Sc6IrO12 (space group R-3) by r2SCAN → bulk modulus divided by modulus of rigidity 2.32, longitudinal sound velocity 7.44 km/s, sound velocity vT (shear mode) 3.90 km/s, vm 4.36 km/s, Debye temperature TD 578 K, κL,min 1.7 W/m·K
Sr3Zn2In9 (space group Immm) by r2SCAN → orbital-resolved DOS at EF for Sr 4d (eV⁻¹ per Sr atom) 0.39, orbital-resolved DOS at EF for Zn 3d (eV⁻¹ per Zn atom) 0.008, orbital-resolved DOS at EF for In 5s (eV⁻¹ per In atom) 0.084, orbital-resolved DOS at EF for In 5p (eV⁻¹ per In atom) 0.28
Eu2Pt7 (space group P63/mmc) by r2SCAN → net magnetic moment μ 1.5 μB/atom
CaBi2 (space group I41/amd) by r²SCAN+rVV10 → width of the photon-energy range with hyperbolic dispersion 0.14 eV, interband ε2 averaged over 800–2500 nm 35
La2Mg4RuPt (space group Amm2) by r2SCAN → orbital-resolved DOS at EF for La 5d (eV⁻¹ per La atom) 1.01, orbital-resolved DOS at EF for La 4f (eV⁻¹ per La atom) 0.12, orbital-resolved DOS at EF for Ru 4d (eV⁻¹ per Ru atom) 0.64, orbital-resolved DOS at EF for Pt 5d (eV⁻¹ per Pt atom) 0.16
Fr2ZnF4 (space group I4/mmm) by r²SCAN + spin-orbit coupling → spin-orbit-induced spin splitting in the valence band 0.00 meV, valence-band spin-splitting constant 0.00 eV Å, magnitude of the conduction-band spin splitting 0.00 meV, k-linear conduction-band spin-splitting coefficient 0.00 eV Å
TiV3Zn2C2 (space group P3m1) by r2SCAN → DOS(EF) 0.65 per eV per atom
LaRhGa4 (space group Pmma) by r2SCAN → reflectivity (450 nm) 56 %, reflectivity (550 nm) 63 %, reflectivity (633 nm) 61 %, reflectivity (650 nm) 61 %
Sc2CoRh (space group P4/mmm) by r2SCAN → magnitude of CQ(Co) 3.72 MHz, highest Co NQR frequency 0.798 MHz, principal EFG component Vzz at the Rh site 0.75 ×10²¹ V/m², ηQ(Rh) 0.00
LaAlGe2O7 (space group P21/c) by r2SCAN → calculated min. direct gap 4.48 eV
Ba2Pd6AuSb (space group C2/m) by r2SCAN → principal EFG component Vzz at the Ba site -1.98 ×10²¹ V/m², ηQ(Ba) 0.78, magnitude of CQ(Ba) 11.3 MHz, highest Ba NQR frequency 6.20 MHz, principal EFG component Vzz at the Sb site -15.1 ×10²¹ V/m², ηQ(Sb) 0.53
MgCuSi (space group P4/nmm) by r2SCAN → DOS(EF) 0.28 per eV per atom